[r2SCAN] SrSnSe2 (P4/mmm) (remark: doubtful: the gap is so narrow that the bands may be inverted): hole mass (harmonic mean over directions) = 0.050 m_e